## TiN(111), with a full layer of O in the places of the next N, and H on one O in three, surface Ti atom (bonded to 3 O, and to O of the adsorbate; 0.7 Å above the adsorbate-free surface's top heavy atom) beside reacted N2O (split into N2 (with no bond to the surface) and O (on Ti)), coverage 1.08 per nm²
PBEsol ΔSCF on r2SCAN+rVV10 geometries results
remark: its lab check passed, but had no case like this; an idealized termination; other products may be lower
Ti 2p3/2 chemical shift referenced to the substrate's own Ti 2p3/2 line: 0.61 eV

## clean (001) face of TiSi₂ in the C54 structure, surface Ti atom (bonded to 7 Si, and to F and 2 C of the adsorbate; 0.2 Å above the adsorbate-free surface's top heavy atom) beside reacted hexafluorobutadiene (split into C4F3 (on Si and Ti) and 3 × F (on Ti)), coverage 0.64 × 10¹⁴ cm⁻²
r2SCAN ΔSCF on r2SCAN+rVV10 geometries results
remark: its lab check passed, but had no case like this; the thin slab distorts; the surface is metastable, as it has a lower form; other products may be lower
Ti 2p3/2 chemical shift referenced to the substrate's own Ti 2p3/2 line: 1.17 eV
ΔBE_initial(Ti 2p3/2) vs. substrate peak: 1.45 eV
final-state contribution to the Ti 2p3/2 core-level shift relative to the substrate peak: -0.28 eV